First-principles data

With PET-OMat-S (machine-learned potential), we obtain for RbMgCrCl6 (space group P312, #149) a K0 of 18 GPa.